First-principles data

[RPBE] a regular Si-O bond near the interface of amorphous SiO2 on amorphous InGaZnO4, 0.1 Å into the amorphous InGaZnO4 from interface 2, total charge 0, reaction: Si-O + H2O → Si-OH + H-O (remark: one path at one site in one model; not checked against measurements): forward activation energy = 1.30 eV
[HISS] vacant N site near the interface of SiO2 on both polar faces of GaN, 1.3 Å into the GaN from interface 1, the Ga face, (0001), of GaN against SiO2, total charge +1, reaction: the N vacancy + H2 → 2 H on its cations (remark: one path at one site in one model; not checked against measurements): forward activation energy = 1.48 eV, reverse reaction barrier = 2.22 eV, energy change of the reaction (products minus reactants) = -0.74 eV
[DFT-HSE06] Si DB with three O nearest neighbours near the Si(001)/SiO2 interface (model #2), 2.6 Å into the amorphous SiO2 from interface 1, total charge +1, reaction: Si-H + H on an anion → bare Si + H2 (remark: one path at one site in one model; the reactants have a lower arrangement; this method missed its lab check): forward activation energy = 1.11 eV, energy change of the reaction (products minus reactants) = 0.80 eV
[HSE06+D3(BJ)] O vacancy near the interface of amorphous HfO2 on one-layer WS2, 2.1 Å into the amorphous HfO2 from interface 1, total charge +1, reaction: H in the O vacancy → the vacancy + H on a nearby anion (remark: one path at one site in one model; not checked against measurements): forward activation energy = 2.56 eV
[DFT-r2SCAN] a regular O atom near the interface of amorphous HfO2 on amorphous In2O3, 0.6 Å into the amorphous In2O3 from interface 1, total charge +1, reaction: O-H → H on another O, sought towards the channel's middle (remark: one path at one site in one model; not checked against measurements): forward activation energy = 0.58 eV, reverse reaction barrier = 0.48 eV, energy change of the reaction (products minus reactants) = 0.09 eV
[HISS] a regular Al-O bond near the interface of amorphous Al2O3 on amorphous In3GaZn2O8, 0.1 Å into the amorphous In3GaZn2O8 from interface 1, total charge 0, reaction: Al-O + H2 → Al-H + H-O (remark: one path at one site in one model; not checked against measurements): forward activation energy = 2.29 eV, reverse reaction barrier = 0.96 eV, energy change of the reaction (products minus reactants) = 1.32 eV
[HISS] dangling bond on a Si atom back-bonded to two Si atoms and one O atom near the HfO2/SiO2/Si(001) interface (model 2), 0.5 Å into the Si from interface 1, the upper (001) face of Si against SiO2, total charge +1, reaction: Si-H + H in a bond of the channel → bare Si + H2 (remark: one path at one site in one model; the same calculation in HSE06 missed its lab check): forward activation energy = 1.34 eV, reverse reaction barrier = 0.82 eV, energy change of the reaction (products minus reactants) = 0.52 eV
[RPBE] Si(001)/Si4O5N2 interface, Si dangling bond (backed by three Si, a centre of the Pb family) near the interface, 0.9 Å into the Si from interface 1, total charge 0, reaction: Si• + H2 → Si-H + H (remark: one path at one site in one model; the released atom ends up bonded, not free; the reactants have a lower arrangement; the same calculation in HSE06 missed its lab check): forward activation energy = 0.12 eV, energy change of the reaction (products minus reactants) = -0.15 eV
[HISS] oxygen atom at a regular site near the amorphous HfO2/amorphous InGaZn4O7 interface, 0.2 Å into the amorphous HfO2 from interface 1, total charge +1, reaction: O-H → H on another O, sought towards the channel's middle (remark: one path at one site in one model; not checked against measurements): forward activation energy = 0.53 eV, reverse reaction barrier = 0.43 eV, energy change of the reaction (products minus reactants) = 0.09 eV
[HISS] Si dangling bond backed by three Si atoms near the interface of SiO2 on Si0.75Ge0.25(001) under strain to Si, 0.8 Å into the Si0.75Ge0.25 from interface 2, total charge 0, reaction: Si-F + H2O → Si-OH + HF (remark: one path at one site in one model; may include a change elsewhere in the stack; not checked against measurements): forward activation energy = 0.72 eV, reverse reaction barrier = 0.41 eV, energy change of the reaction (products minus reactants) = 0.31 eV
[HISS] oxygen vacancy near the a-HfO2/a-In3GaZn2O8 interface, 2.0 Å into the amorphous In3GaZn2O8 from interface 2, total charge +1, reaction: H in the O vacancy → the vacancy + H on a nearby anion (remark: one path at one site in one model; may include a change elsewhere in the stack; not checked against measurements): forward activation energy = 1.62 eV, reverse reaction barrier = 1.11 eV, energy change of the reaction (products minus reactants) = 0.51 eV
[LC-ωPBE] twofold-coordinated N with a dangling bond (bonded to two Si) near Si3N4/Al0.25Ga0.75N interfaces on polar Al0.25Ga0.75N faces, 3.3 Å into the amorphous Si3N4 from interface 1, the metal face, (0001), of Al0.25Ga0.75N against Si3N4, total charge 0, reaction: N• + H2 → N-H + H (remark: one path at one site in one model; not checked against measurements): forward activation energy = 0.33 eV, reverse reaction barrier = 1.03 eV, energy change of the reaction (products minus reactants) = -0.70 eV
[RPBE] Si dangling bond bonded to two Si atoms and one Ge atom near the interface of a HfO2/SiO2 gate stack on strained Si0.75Ge0.25(001), Si0.75Ge0.25 at the in-plane lattice constant of Si, 0.4 Å into the Si0.75Ge0.25 from interface 1, the upper (001) face of Si0.75Ge0.25 against SiO2, total charge 0, reaction: Si-H → bare Si + H in a nearby bond (remark: one path at one site in one model; the same calculation in HSE06 missed its lab check): forward activation energy = 2.28 eV
[DFT-HSE06] normal near-interface C-C bond in model 4 of the polar-face SiO2/4H-SiC stack, 1.1 Å into the 4H-SiC from interface 1, the Si face, (0001), of 4H-SiC against SiO2, total charge 0, reaction: C-C + NH3 → C-NH2 + H-C (remark: one path at one site in one model; not checked against measurements): forward activation energy = 3.29 eV, reverse reaction barrier = 2.07 eV, energy change of the reaction (products minus reactants) = 1.22 eV
[r²SCAN+rVV10] O vacancy near the interface of SiO2 on relaxed Si0.25Ge0.75(001), 0.1 Å into the Si0.25Ge0.75 from interface 1, total charge 0, reaction: Si-Si + H2 → Si-H + H-Si (remark: one path at one site in one model; the reactants have a lower arrangement; not checked against measurements): forward activation energy = 1.50 eV, energy change of the reaction (products minus reactants) = -0.16 eV
[DFT-r2SCAN] As dangling bond (backed by two Ga and one As) near the interface of Al2O3 on As-terminated GaAs(001), 1.2 Å into the GaAs from interface 1, the upper As-terminated (001) face of GaAs against Al2O3, total charge 0, reaction: As• + H2 → As-H + H (remark: one path at one site in one model; a route with other bond changes is lower; the released atom ends up bonded, not free; not checked against measurements): forward activation energy = 0.73 eV, reverse reaction barrier = 0.50 eV
[DFT-HSE06] a Ge dangling bond (backed by three Ge) near the interface of GeO2 on Ge(001), 1.5 Å into the Ge from interface 2, total charge 0, reaction: Ge-H → H in one of that atom's back bonds (remark: one path at one site in one model; the bonds that change differ from those named; not checked against measurements): forward activation energy = 1.10 eV, reverse reaction barrier = 0.42 eV, energy change of the reaction (products minus reactants) = 0.69 eV
[DFT-r2SCAN] oxygen atom at a regular site near the amorphous Al2O3/amorphous InGa3Zn2O8 interface, 2.4 Å into the amorphous InGa3Zn2O8 from interface 1, total charge +1, reaction: O-H → H on another O, sought towards the channel's middle (remark: one path at one site in one model; the start is hardly a minimum; not checked against measurements): forward activation energy = 0.02 eV, energy change of the reaction (products minus reactants) = -0.14 eV
[HISS] dangling bond of Ge3≡Ge• type near the Ge(001)/SiO2 interface, 1.1 Å into the Ge from interface 2, total charge 0, reaction: Ge• + H2 → Ge-H + H (remark: one path at one site in one model; not checked against measurements): forward activation energy = 1.40 eV, reverse reaction barrier = 0.05 eV, energy change of the reaction (products minus reactants) = 1.35 eV
[r²SCAN+rVV10] regular network Ga-O bond near the interface of a-InGa3Zn2O8 with an a-HfO2 overlayer, 2.2 Å into the amorphous InGa3Zn2O8 from interface 1, total charge 0, reaction: Ga-O + H2O → Ga-OH + H-O (remark: one path at one site in one model; may include a change elsewhere in the stack; not checked against measurements): forward activation energy = 0.54 eV, reverse reaction barrier = 0.53 eV, energy change of the reaction (products minus reactants) = 0.01 eV
[RPBE] V_O near the interface of orthorhombic Hf0.5Zr0.5O2 with its (100) face on amorphous SiO2, 5.0 Å into the amorphous SiO2 from interface 1, total charge 0, reaction: Si-Si + a free H atom → Si• + H-Si, or a bridge of H (remark: one path at one site in one model; may include a change elsewhere in the stack; the start is hardly a minimum; not checked against measurements): forward activation energy = 0.02 eV, energy change of the reaction (products minus reactants) = -1.49 eV
[DFT-HSE06] an N vacancy near the interface of Si3N4 on Si(001), 2.1 Å into the amorphous Si3N4 from interface 1, total charge +1, reaction: among the atoms of the N vacancy + H2, a step that breaks Si-Si and H-H and forms Si-H and Si-H (remark: one path at one site in one model; a more direct path may be much lower; not checked against measurements): forward activation energy = 1.15 eV, reverse reaction barrier = 2.38 eV
[RPBE] O vacancy close to the Al0.25Ga0.75N(0001)/Al2O3 interface, 0.8 Å into the amorphous Al2O3 from interface 1, the Ga face, (0001), of Al0.25Ga0.75N against Al2O3, total charge 0, reaction: the O vacancy + H2 → 2 H on its cations (remark: one path at one site in one model; an end point may not be fully relaxed; more than one step, with one saddle converged; not checked against measurements): forward activation energy = 0.66 eV
[DFT-HSE06] near-interfacial In DB backed by one O and two As in the HfO2/InAs(001) heterostructure (In-terminated substrate), 0.3 Å into the InAs from interface 1, the upper cation-terminated (001) face of InAs against HfO2, total charge +1, reaction: In-H + H in a bond of the channel → bare In + H2 (remark: one path at one site in one model; the bonds that change differ from those named; not checked against measurements): forward activation energy = 0.79 eV, reverse reaction barrier = 0.91 eV, energy change of the reaction (products minus reactants) = -0.11 eV